First-principles data

SrGa₂Al [Pnma], (010) surface, 10.4-Å-thick slab by r2SCAN+D3(BJ) (remark: doubtful) -> DOS near EF (about ±0.2 eV) 0.392 states/eV per atom
ThRh₂B₂C [I4/mmm], (100) surface, 3.8-Å-thick slab by DFT-r2SCAN (remark: doubtful) -> DOS near EF (about ±0.2 eV) 0.366 states/eV per atom
Mg₅Bi [R32], (101̄0) surface, 9.6-Å-thick slab by r2SCAN+D3(BJ)-ATM -> DOS near EF (about ±0.2 eV) 0.462 states/eV per atom
MoNiB2 [Pnma], (001) surface, 4.5 Å film by DFT-PBEsol -> DOS near EF (about ±0.2 eV) 0.580 states/eV per atom
La₆Ag₅Al [Cmmm], (100) surface, 7.9-Å-thick slab by DFT-HSE06 -> DOS near EF (about ±0.2 eV) 0.814 states/eV per atom
Sc₅Pd₄Zn [P4/mmm], (110) surface, 6.9-Å-thick slab by DFT-HSE06 -> DOS near EF (about ±0.2 eV) 0.609 states/eV per atom
Ta3As [I-4], (100) surface, 12.9 Å film by r2SCAN+SOC -> DOS near EF (about ±0.2 eV) 0.627 states/eV per atom
C40 TiSi₂ [P6₂22], (0001) surface, 10.9-Å-thick slab by DFT-PBEsol -> DOS near EF (about ±0.2 eV) 0.480 states/eV per atom
CuO₂Br [R3̄m], (112̄0) surface, 6.3-Å-thick slab by DFT (LDA) -> DOS near EF (about ±0.2 eV) 0.629 states/eV per atom, max. atomic spin moment ms 0.001 μB
CoNiCu₃ [R3m], (112̄0) surface, 5.0-Å-thick slab by HISS -> DOS near EF (about ±0.2 eV) 0.217 states/eV per atom, spin polarization P close to the Fermi level -7.50 %, max. atomic spin moment ms 2.010 μB
CoNi₂Al₄ [C2/m], (100) surface, 4.4-Å-thick slab by vdW-DF3-opt2 -> DOS near EF (about ±0.2 eV) 0.459 states/eV per atom
Ti₄NbRu₅ [P4/mmm], (110) surface, 8.7-Å-thick slab by r2SCAN+SOC -> DOS near EF (about ±0.2 eV) 0.658 states/eV per atom
ZrTiC2 [R-3m], (11-20) surface, 8.0 Å film by DFT (LDA) -> DOS near EF (about ±0.2 eV) 0.438 states/eV per atom
Mg4AgGa5 [P4/mmm] by DFT (LDA) (remark: doubtful) -> DOS near EF (about ±0.2 eV) 0.311 states/eV per atom
Ti₃Fe₂Pd, (110) surface slab, thickness ≈ 8 Å, indices referred to the ordered cell, Mn substituted for the outermost Fe by DFT-HSE06 -> DOS near EF (about ±0.2 eV) 0.512 states/eV per atom
Zr3NbC2N2 [P-6m2], (11-20) surface, 4.8 Å film by DFT-r2SCAN -> DOS near EF (about ±0.2 eV) 0.642 states/eV per atom
PdNi4 [C2/m], (100) surface, 10.8 Å film by DFT-r2SCAN -> DOS near EF (about ±0.2 eV) 1.030 states/eV per atom, spin polarization P close to the Fermi level -74.24 %, max. atomic spin moment ms 0.878 μB
VRuAg₂ [P4/nmm], (101) surface, 8.6-Å-thick slab by rev-vdW-DF2 -> DOS near EF (about ±0.2 eV) 0.499 states/eV per atom
HfAuAg [P4/mmm], (110) surface, 5.0-Å-thick slab by vdW-DF -> DOS near EF (about ±0.2 eV) 0.699 states/eV per atom
Ba₃In₂Ge₂ [Immm] by DFT-HSE06 -> DOS near EF (about ±0.2 eV) 0.311 states/eV per atom
TaNbMoMn [P4mm], (110) surface, 11.0-Å-thick slab by DFT-HSE06 (remark: doubtful: the cells may be in different spin or electronic states, so their differences needn't come from the stated change) -> DOS near EF (about ±0.2 eV) 0.626 states/eV per atom
ordered CdSe₀.₅Te₀.₅ [P4/nmm], (100) surface, 6.2-Å-thick slab by DFT-PBEsol -> DOS near EF (about ±0.2 eV) 0.367 states/eV per atom
Au by DFT (LDA) -> DOS near EF (about ±0.2 eV) 0.285 states/eV per atom, ⟨vF⟩ 13.32 10⁵ m/s
ScZrRuFe [F4̄3m], (110) surface, 11.1-Å-thick slab by vdW-DF-cx -> DOS near EF (about ±0.2 eV) 0.978 states/eV per atom, spin polarization P close to the Fermi level -20.83 %, max. atomic spin moment ms 1.892 μB
Ru₄Co, (0001) surface slab, parent-cubic {111} orientation, thickness of about 11 Å, with replacement of the outermost ruthenium by iron by DFT-HSE06 -> DOS near EF (about ±0.2 eV) 0.488 states/eV per atom, spin polarization P close to the Fermi level -32.61 %, max. atomic spin moment ms 3.428 μB
ThPd₂Ge₂ [I4/mmm], (100) surface, 8.5-Å-thick slab by MS-PBEl -> DOS near EF (about ±0.2 eV) 0.732 states/eV per atom
PtPdSi [Amm2], (010) surface, 3.7-Å-thick slab by DFT-r2SCAN -> DOS near EF (about ±0.2 eV) 0.416 states/eV per atom
Ca₂Au₂Zn, (100) surface slab, roughly 11 angstroms thick, using the ordered phase's crystallographic axes by BEEF-vdW (remark: doubtful) -> DOS near EF (about ±0.2 eV) 0.453 states/eV per atom
YAu₂Ga₂ [P4/nmm], (100) surface, 10.6-Å-thick slab by DFT-r2SCAN -> DOS near EF (about ±0.2 eV) 0.479 states/eV per atom
Rh2Pt [I4/mmm], (100) surface, 8.1 Å film by DFT-r2SCAN -> DOS near EF (about ±0.2 eV) 1.753 states/eV per atom
Y₂ZrIr₃ [P6₃/mmc], (101̄0) surface, 14.6-Å-thick slab by DFT-PBEsol -> DOS near EF (about ±0.2 eV) 0.603 states/eV per atom
PdNiIn₃ [P3̄m1], (112̄0) surface, 4.4-Å-thick slab by DFT-PBEsol (remark: doubtful) -> DOS near EF (about ±0.2 eV) 0.531 states/eV per atom